Within TASK, ordered SrGe0.5Si0.5N2 (#82) is found to have a hole conductivity effective mass (directional harmonic mean) of 1.320 m_0.